DFT results

DFT-PBEsol predicts that CdZn₂BeSeTe₃ (Pm, no. 6) has a hole effective mass (harmonic mean over directions) of 0.225 m₀, a GH of 23.87 GPa, an aggregate Young's modulus Y (VRH) of 62.20 GPa, a max. Γ phonon freq. (computed cell) of 466.8 1/cm, an E_mix (ref. BeZn₃SeTe₃ and BeCd₃SeTe₃, both Amm2) of 13.16 meV per atom and a polycrystalline Poisson's ratio ν (Hill average) of 0.303.
DFT-r2SCAN gives Sb₄Se₄BrCl₃ (P3m1, no. 156) a hole effective mass (harmonic mean over directions) of 1.028 m₀.
DFT-PBEsol gives MgYPdAg (F-43m) a lowest zone-centre optic mode frequency (negative when imaginary) of 72.20 1/cm, a λe-ph of 0.674 and a 300 K electron mean free path of 4.807 nm.
DFT (LDA) gives L10 MnIr (+5.4% shear strain between [110] and [001]) a net magnetization of 0.0 Bohr magnetons per atom.
optB86b-vdW gives F (C2/m, no. 12) (at 3 GPa) a lowest zone-centre optic mode frequency (negative when imaginary) of 101.2 1/cm.
DFT-PBEsol gives Ca6Si2O (Fm-3m) a compression modulus of 47 GPa.
DFT-r2SCAN predicts that Fe₂RuOsP₈ (C2/m, no. 12) (remark: without LO-TO splitting) has a highest-frequency Γ mode without LO–TO splitting of 505 1/cm.
DFT-HSE06 gives Pb₃GeSi₁₀ (R3m, no. 160) a DOS within ~0.4 eV of EF of 0.074 states/eV per atom.